Simulation summary

| formula | symmetry | method | result |
|---|---|---|---|
| PbP | #225 | DFT-r2SCAN | crystal density 8.24 g/cc; energy of cohesion 2.98 eV per atom; DOS at EF 0.352 per eV per atom |
| ThCoSn | P-62m | DFT-r2SCAN | crystal density 10.80 g/cc; ΔE vs. competing phases -3 meV atom⁻¹; energy of cohesion 5.08 eV per atom; DOS at EF 0.27 per eV per atom |
| ZrTa2Tc2Os | P4mm | DFT-r2SCAN | crystal density 14.10 g/cc; ΔE vs. competing phases 36 meV atom⁻¹; energy of cohesion 7.60 eV per atom; DOS at EF 0.22 per eV per atom |
| KSrIrH6 | #216 | DFT-r2SCAN | crystal density 4.65 g/cc; ΔE vs. competing phases -40 meV atom⁻¹; energy of cohesion 3.28 eV per atom |
| Hg3RhSe2F5 | #8 | DFT-r2SCAN | crystal density 6.97 g/cc; ΔE vs. competing phases 33 meV atom⁻¹; energy of cohesion 2.72 eV per atom |
| LiTaMoO6 | P-421m | DFT-r2SCAN | crystal density 6.26 g/cc; ΔE vs. competing phases 0 meV atom⁻¹; energy of cohesion 6.15 eV per atom |
| PdPtSn2 | P-3m1 | DFT-r2SCAN | crystal density 11.06 g/cc; ΔE vs. competing phases -1 meV atom⁻¹; energy of cohesion 4.63 eV per atom; DOS at EF 0.38 per eV per atom |
| Lu2TlC | #194 | DFT-r2SCAN | crystal density 11.20 g/cc; ΔE vs. competing phases -15 meV atom⁻¹; energy of cohesion 5.15 eV per atom; DOS at EF 0.38 per eV per atom |